Simulation summary

| Compound | Symmetry | Theory | Result |
|---|---|---|---|
| Hf3Ru3GeSi2 | P-62m, no. 189 | r2SCAN | unscreened plasma energy of free electrons 4.03 eV; least unscreened plasma energy over polarisations 2.17 eV; lowest plasmon 20.87 eV; sunlight absorbed by an opaque piece 45 %; daylight through a 10 nm film 20 %; width of hyperbolic range 0.36 eV |
| Ag3ReCl2F6 | C2/m | r2SCAN shifted to the HSE06 gap | refractive index at 589 nm (at 18° from a) 1.59; refractive index at 589 nm (along b) 2.21; refractive index at 589 nm (at 19° from c) 2.08 |